DFT results

crystal & symmetry & functional & result \\
\hline
Ga₂LiMg & P4/mmm & PBEsol & ρel-ph (T = 300 K, lowest-resistivity direction) 6.98 uOhm cm; ρ_max/ρ_min over crystal directions 1.16; ρph(77 K) from Ziman's resistivity formula 1.28 uOhm cm; temperature coefficient of resistivity (TCR) due to electron-phonon scattering at 300 K 0.36 % per K; τ_Drude(300 K) 8.8 fs; Drude plasma frequency ωp from PBEsol 8.72 eV \\
LiPtRhZr & F-43m & r2SCAN & formation energy per atom -0.82 eV/atom \\
Li3Br2Cl & P-3m1 & r2SCAN, at 300 K with vibrations & vibrationally corrected r²SCAN volume at 300 K 20.35 A^3/atom \\
NaPtSe₂Tl & Cmc2₁ & HSE06 & V/N 25.3 A^3/atom \\
IrPd3Pt4P & Cmcm & PBEsol & magnetization M 0.00 μB/atom \\
Hf₂NZr & P6₃/mmc & r2SCAN & magnetization M 0.00 μB/atom \\
BaLa₂O₅Zn & I4/mcm & r2SCAN & mass density 6.74 g/cm³; formation energy with respect to competing phases -18 meV atom⁻¹; cohesion energy 5.91 eV/atom \\
HfLiLuTe₄ & P2/m & r2SCAN & εs 32.2 \\
CaAlCH & R-3m & r2SCAN & calculated band gap 1.15 eV \\
P₁₆Th₁₂Y₃ & Im-3m & r2SCAN & formation energy with respect to competing phases 47 meV atom⁻¹; Fermi-level density of states 0.35 per eV per atom \\
Ga3Al & Cm & r2SCAN+rVV10 & current spin polarization P (majority minus minority) 0.0 %; square root of the Fermi-surface average of v_F² 10.49 10⁵ m/s; min. plasma freq. over all directions 2.10 eV; electron mean free path–resistivity product λρ_0 29.6 10⁻¹⁶ Ω m²; ρ × λ (best axis) 16.3 10⁻¹⁶ Ω m²; resistivity scaling figure of merit ρ0 × λ (worst axis) 93.5 10⁻¹⁶ Ω m² \\
BaNiSn₃ & I4mm & phonons alone in r2SCAN, at 300 K & r2SCAN electron mean free path at 300 K 10.6 nm \\
H₆LiNiRb₂ & P-3m1 & r2SCAN & formation energy per atom -0.28 eV/atom \\
AsCuHHo & P4/nmm & r2SCAN & formation energy per atom -0.86 eV/atom \\
MoP₂Zr & Imm2 & r2SCAN, from the optical spectrum & ωp,intra 1.63 eV \\
T2-B₂SiTa₅ & I4/mcm & r2SCAN & spectral width of the hyperbolic region 0.00 eV; CIELAB chroma 3; CIE L* 76; a* value 2; b* 3; minimum principal-axis plasma energy ħω_p,min 3.54 eV \\